Compound & Space group & System & Method & Result \\
\hline
Mo₃Sb & No. 223 & - & r²SCAN & V/N 16.5 Å3/atom \\
Y2Nb16C9 & R3m & far pair & r2SCAN+SOC & average DOS within approximately ±0.4 eV of the Fermi level 0.549 states/eV per atom \\
ScYN₂ & No. 141 & (110)-oriented surface, 13.3 Å thick layer & r²SCAN & electron affinity 2.28 eV \\
gamma-TeO₂ & No. 19 & (100)-oriented surface, 10.7 Å thick layer & HISS & electron affinity 3.36 eV \\
VY₂O₅ & No. 15 & - & HSE & lattice parameter a 15.04 Å; lattice parameter b 6.851 Å; c 10.29 Å; lattice angle β of the conventional cell 121.8 ° \\
SrHOCl & No. 186 & (11-20)-oriented surface, 4.1 Å thick layer & SevenNet-0 (machine-learned potential) & E_surf 0.41 J/m² \\
ordered Mg₀.₂₅Cd₀.₂₅Hg₀.₅Te & No. 160 & (11-20)-oriented surface, 11.5 Å thick layer & HSE12 & calculated lowest direct band-gap energy E_dir 1.828 eV \\
Cu₄PtCo₃ & No. 10 & neutral Pt on the Co site (next to 6 Co, 4 Cu and 2 Pt), 32-atom cell, μi = μi(pure element) & r²SCAN & E_form -0.51 eV \\
MoCrY₂CSi₂ & No. 8 & - & r²SCAN & lattice parameter a 10.80 Å; lattice parameter b 3.769 Å; c 7.061 Å \\
BaSiF₆ & No. 225 & (110)-oriented surface, 9.0 Å thick layer & GGA-PBEsol & ionization energy 7.23 eV \\
FePd2Ni5 & I4/mmm & (100) surface, 3.6 Å film & HSE12s & work function φ 4.43 eV \\
ordered Ge₀.₄Si₀.₆C & No. 44 & free-standing 2D crystal, 1-layer slab & MS-B86bl & average DOS within approximately ±0.2 eV of the Fermi level 0.120 states/eV per atom \\